Computed values

Calculations on Sn₃V₂S₂Se₈ in P3m1, #156 with r2SCAN yield a mean density of states in a window of roughly ±0.4 eV centred on EF of 0.351 states/eV per atom, a spin polarisation in the vicinity of the Fermi level of 73.28 % and a largest local spin magnetic moment μ_spin of 1.508 μ_B.

Calculations on Sn5CdO6 in Pmm2 (-0.5% biaxial strain in the (001) plane) with PBE+D3(BJ) (remark: doubtful) yield a mean density of states in a window of roughly ±0.4 eV centred on EF of 0.129 states/eV per atom.

With PBEsol, we obtain for GaB₅P₃As₃ in P3m1, #156 (+1.5% uniaxial strain along [0001]) a mean density of states in a window of roughly ±0.4 eV centred on EF of 0.194 states/eV per atom.

Calculations on Sc12MnCoTe4 in P-62m (at 6 GPa) with PBE yield a mean density of states in a window of roughly ±0.4 eV centred on EF of 0.967 states/eV per atom.

Calculations on Ti₂NbN₃ in C2/m, #12 (C2/m order with 44% unlike pairs) with PBE yield a mean density of states in a window of roughly ±0.4 eV centred on EF of 0.444 states/eV per atom and a total energy minus that of the C2/m configuration in which 50% of pairs are unlike of -5.635 meV/atom.

With vdW-DF2, we obtain for NbWSe₄ in C2/m, #12 (-1% biaxial strain in the (100) plane) (remark: doubtful) a mean density of states in a window of roughly ±0.4 eV centred on EF of 0.472 states/eV per atom.

Calculations on Co₃NiSi₈ in I4/mmm, #139 with PBEsol (remark: doubtful) yield a mean density of states in a window of roughly ±0.4 eV centred on EF of 0.268 states/eV per atom.

With PBE+D3(BJ), we obtain for MoReS₂Se₂ in Pm, #6 (+2.4% biaxial strain in the (001) plane) a mean density of states in a window of roughly ±0.4 eV centred on EF of 0.225 states/eV per atom, an energy relative to the unstrained structure of 14.29 meV/atom and a mean biaxial stress (tension positive) of 5.049 GPa.

With rev-vdW-DF2, we obtain for SbNiO₃ in P4mm, #99 a mean density of states in a window of roughly ±0.4 eV centred on EF of 0.392 states/eV per atom.

Calculations on W3ReS2Se6 in Pm (+1% biaxial strain in the (001) plane) with LDA yield a mean density of states in a window of roughly ±0.4 eV centred on EF of 0.211 states/eV per atom.

Calculations on Zr3TiPt4Si4 in Pm (-1% biaxial strain in the (001) plane) with r2SCAN (remark: doubtful: the average over energy may be far from the value at the Fermi level itself, and can even change the other way) yield a mean density of states in a window of roughly ±0.4 eV centred on EF of 0.278 states/eV per atom.

With r2SCAN, we obtain for Ta₂Al₃C₄ in P6₃/mmc, #194 (-2% biaxial strain in the (11-20) plane) a mean density of states in a window of roughly ±0.4 eV centred on EF of 0.125 states/eV per atom, an energy relative to the unstrained structure of 12.38 meV/atom and a mean biaxial stress (tension positive) of -9.024 GPa.

With PBEsol, we obtain for PbSi₇C₄Ge₄ in P3m1, #156 (at 5 GPa) a mean density of states in a window of roughly ±0.4 eV centred on EF of 0.281 states/eV per atom.

Calculations on WNbS₄ in P3̄m1, #164 with LDA (remark: doubtful) yield a mean density of states in a window of roughly ±0.4 eV centred on EF of 0.350 states/eV per atom.

Calculations on LiMn₃Fe₂O₈ in R3m, #160 (at 3 GPa) with r2SCAN yield a mean density of states in a window of roughly ±0.4 eV centred on EF of 0.659 states/eV per atom, a spin polarisation in the vicinity of the Fermi level of -49.73 % and a largest local spin magnetic moment μ_spin of 3.663 μ_B.

Calculations on tetragonal Mo5Si3 in I4/mcm (+1% biaxial strain in the (001) plane) with r2SCAN yield a mean density of states in a window of roughly ±0.4 eV centred on EF of 0.597 states/eV per atom.